Computed values

The band of the bend of OH bonded to Si (mixed with the motion of the slab's own bonds; the higher in wavenumber of 2 such; one mode per cell) at the reacting site before the step O-H* + SiPh(OMe)3 → O-SiPh(OMe)2* + MeOH on amorphous SiO2 with 4.1 OH per nm² (1.5 nm² cell) was studied in rev-vdW-DF2 (remark: such values missed their lab check in r2SCAN+rVV10; one small patch, and a learned potential made the glass; less sure, as it couples to atoms that were held), where its harmonic frequency equals 852 cm-1.
A defect pair of a P atom occupying a N lattice site and an As atom occupying a N lattice site in GaN (charge +1, C1 symmetry, local vibrational mode: the 3rd highest of 3, mainly a stretch of Ga-P, in a phonon gap) was studied in HSE06 at r2SCAN's lattice (remark: its lab check passed, but had no case like this), where its harmonic vibrational frequency equals 391 cm-1.
Within r2SCAN+rVV10, the band of the rock of CH3 bonded to Si (mixed with the antisymmetric Si-C stretch of CH3 bonded to Si; the 2nd highest in wavenumber of 3 such; 2 modes per cell) at the reacting site after the step SiMe3(NMe2) → SiMe3* + NMe2* on Ru(0001) surface with a (2×2) overlayer of O in hcp hollows at 0.25 ML coverage (1.0 nm² cell) (remark: such values missed their lab check in r2SCAN+rVV10; the product may have lower forms) is found to have an ω_harm (intensity-weighted mean) of 756 cm-1 and an ω_harm (D in place of H) of 619 cm-1.
Within r2SCAN+rVV10, the band of the symmetric Hf-Cl stretch of Cl bonded to Hf (one mode per cell) at the reacting site after the step HfCl4 → HfCl3* + Cl* on bare Co(0001) (0.8 nm² cell) (remark: such values missed their lab check in r2SCAN+rVV10; the product may have lower forms) is found to have a harmonic frequency of 342 cm-1.
Within DFT-PBEsol, the band of the antisymmetric deformation of CH3 bonded to Si (2 modes per cell) at the reacting site after the step SiH3CH3(g) → SiH3* + CH3* (at two bonded surface atoms (bare Si and bare Si)) on otherwise H-saturated Si(110) surface (1.3 nm² cell) (remark: the product may have lower forms) is found to have an ω_harm (intensity-weighted mean) of 1364 cm-1.
A defect pair of a Si atom occupying an Y lattice site and a N atom occupying an O lattice site in cubic Y₂O₃ (charge +4, C1 symmetry, local vibrational mode: the 2nd highest of 6) was studied in PBEsol at r2SCAN's lattice (remark: its lab check passed, but had no case like this), where its harmonic vibrational frequency equals 920 cm-1.
The band of the O-H stretch of hydrogen-bonded OH bonded to Hf and Si (one mode per cell) at the reacting site after the step O-H* + HfCl4 → O-HfCl3* + HCl on OH-functionalized 4H-SiC(0001) with one group per top-layer Si atom (1.0 nm² cell) was studied in r2SCAN+rVV10 (remark: an idealized termination; the product may have lower forms), where its harmonic frequency equals 3510 cm-1 and its ω_harm (D in place of H) equals 2555 cm-1.
The band of the antisymmetric Hf-O stretch of O bonded to two Hf (one mode per cell) at the reacting site after the step O-H* + Hf(OMe)4 → O-Hf(OMe)3* + MeOH on hydroxylated m-HfO₂(-111) surface (OH coverage: 2.3 nm⁻² terminal, 2.3 nm⁻² bridging) (1.3 nm² cell) was studied in r2SCAN+rVV10 (remark: such values missed their lab check in r2SCAN+rVV10; the product may have lower forms), where its harmonic frequency equals 700 cm-1.
Within PBEsol at r2SCAN's lattice, a defect pair of a H interstitial defect and an Al monovacancy in AlAs (charge -2, C3v symmetry, local vibrational mode: the highest of 2, mainly a stretch of As-H) is found to have a vibrational wavenumber in the harmonic approximation using a cell with 64 sites and a single k point of 1997 cm-1.
Within PBEsol at r2SCAN's lattice, N on O's site next to Zn on In's site in bixbyite In2O3 (space group Ia-3) (charge +3, C1 symmetry, local vibrational mode: the 3rd highest of 3) (remark: its lab check passed, but had no case like this) is found to have a harmonic vibrational frequency of 659 cm-1.
Within r2SCAN+rVV10, a loss peak (mostly the rock of CH3 bonded to N) in the infrared difference spectrum (after less before, reacting groups only, field normal to the surface, 20 cm-1 line width) of the step NMe2* → MeN=CH2* + H* (earlier: NMe2 is adsorbed alone) on Mo(110) with no preadsorbed species (1.1 nm² cell) (remark: such values missed their lab check in r2SCAN+rVV10; the product may have lower forms) is found to have a harmonic frequency of 1195 cm-1.
The band of the rock of CH3 bonded to Si (mixed with the antisymmetric Si-C stretch of CH3 bonded to Si; the 3rd highest in wavenumber of 3 such; 2 modes per cell) at the reacting site before the step O-SiMe3* + TiCl4 → O-TiCl3* + SiMe3Cl (earlier: SiMe3(NMe2) binds at O-H and loses NMe2 as HNMe2) on hydroxylated α-Al₂O₃(0001) (15.3 bridging OH/nm²) (1.4 nm² cell) was studied in rev-vdW-DF2 (remark: such values missed their lab check in r2SCAN+rVV10), where its ω_harm (intensity-weighted mean) equals 645 cm-1.